Computed values

crystal  space group  system  theory  result
high-temperature clinoenstatite (magnesium metasilicate)  -  ε_biax = +1.5% in the (001) plane  PET-OMat-S (machine-learned potential)  strain energy per atom 2.716 meV per atom; mean in-plane stress (negative in compression) 2.508 GPa
W2Mo2SeTe7  P3m1  +1.2% shear strain between [1-100] and [0001]  rev-vdW-DF2  strain energy per atom 0.219 meV per atom; stress in shear 0.227 GPa
Ta3VO10  Amm2, no. 38  ε_biax = +1.6% in the (001) plane  GGA-PBEsol  strain energy per atom 4.413 meV per atom; mean in-plane stress (negative in compression) 2.686 GPa
Cr2WMoN4  Cm, no. 8  ε_biax = -2.4% in the (100) plane  PET-OMat-S (machine-learned potential)  strain energy per atom 18.15 meV per atom; mean in-plane stress (negative in compression) -14.35 GPa